Calculated properties

Q: What does phonons alone in r2SCAN, at 300 K give for SrAg2In3 [C2/m]?
A: The r2SCAN electron mean free path at room temperature is 8.2 nm.

Q: What does phonons alone in r2SCAN, at 300 K give for hexagonal Zr5Sb3N [P63/mcm, no. 193]?
A: The r2SCAN electron mean free path at room temperature is 1.9 nm.

Q: What does phonons alone in r2SCAN, at 300 K give for Ho2Pt8B [Pm]?
A: The r2SCAN electron mean free path at room temperature is 4.3 nm.

Q: What does phonons alone in r2SCAN, at 300 K give for tetragonal Cu2BaAs2 [I4/mmm, no. 139]?
A: The r2SCAN electron mean free path at room temperature is 4.0 nm.

Q: What does phonons alone in r2SCAN, at 300 K give for tetragonal AlMg [P4/mmm, no. 123]?
A: The r2SCAN electron mean free path at room temperature is 16.7 nm.

Q: What does phonons alone in r2SCAN, at 300 K give for monoclinic ordered W0.2Mo0.8 [C2/m, no. 12]?
A: The r2SCAN electron mean free path at room temperature is 13.6 nm.

Q: What does phonons alone in r2SCAN, at 300 K give for monoclinic Pd5Te6 [C2/m, no. 12]?
A: The r2SCAN electron mean free path at room temperature is 2.5 nm.

Task: estimate the phonons alone in r2SCAN, at 300 K result for orthorhombic OsLa3 [Pnma, no. 62].
Answer: r2SCAN electron mean free path at room temperature 0.7 nm

Task: estimate the phonons alone in r2SCAN, at 300 K result for orthorhombic InNb6C4 [Cmcm, no. 63].
Answer: r2SCAN electron mean free path at room temperature 4.4 nm

Task: estimate the phonons alone in r2SCAN, at 300 K result for tetragonal Sc3S4 [I4/mmm, no. 139].
Answer: r2SCAN electron mean free path at room temperature 9.3 nm

Q: What does phonons alone in r2SCAN, at 300 K give for Nd4SbTe3 [I4/mmm]?
A: The r2SCAN electron mean free path at room temperature is 5.9 nm.

Q: What does phonons alone in r2SCAN, at 300 K give for orthorhombic dihafnium nitride [Pnnm, no. 58]?
A: The r2SCAN electron mean free path at room temperature is 6.0 nm.

Q: What does phonons alone in r2SCAN, at 300 K give for monoclinic Pt8YP2 [C2/m, no. 12]?
A: The r2SCAN electron mean free path at room temperature is 6.4 nm.

Q: What does phonons alone in r2SCAN, at 300 K give for Hf2Zn [I4/mmm]?
A: The r2SCAN electron mean free path at room temperature is 4.6 nm.

Q: What does phonons alone in r2SCAN, at 300 K give for orthorhombic Ga3Rh4Tb2 [Cmce, no. 64]?
A: The r2SCAN electron mean free path at room temperature is 5.7 nm.

Task: estimate the phonons alone in r2SCAN, at 300 K result for trigonal Hf6N [P-31m, no. 162].
Answer: r2SCAN electron mean free path at room temperature 3.5 nm

Task: estimate the phonons alone in r2SCAN, at 300 K result for Rh4ZnSi2 [P4/mmm].
Answer: r2SCAN electron mean free path at room temperature 23.5 nm

Q: What does phonons alone in r2SCAN, at 300 K give for monoclinic Ga3CuTb3 [C2/m, no. 12]?
A: The r2SCAN electron mean free path at room temperature is 4.4 nm.

Q: What does phonons alone in r2SCAN, at 300 K give for hexagonal GaHf2C [P63/mmc, no. 194]?
A: The r2SCAN electron mean free path at room temperature is 9.8 nm.

Q: What does phonons alone in r2SCAN, at 300 K give for ScHf [Pmma]?
A: The r2SCAN electron mean free path at room temperature is 2.5 nm.

Q: What does phonons alone in r2SCAN, at 300 K give for monoclinic Cd5Ag5Mg2 [C2/m, no. 12]?
A: The r2SCAN electron mean free path at room temperature is 21.2 nm.

Q: What does phonons alone in r2SCAN, at 300 K give for rhombohedral Tm4S3 [R-3m, no. 166]?
A: The r2SCAN electron mean free path at room temperature is 5.4 nm.

Task: estimate the phonons alone in r2SCAN, at 300 K result for orthorhombic BeTi4N2 [Cmcm, no. 63].
Answer: r2SCAN electron mean free path at room temperature 6.1 nm

Task: estimate the phonons alone in r2SCAN, at 300 K result for rhombohedral Ti5Mg2C3 [R-3m, no. 166].
Answer: r2SCAN electron mean free path at room temperature 10.1 nm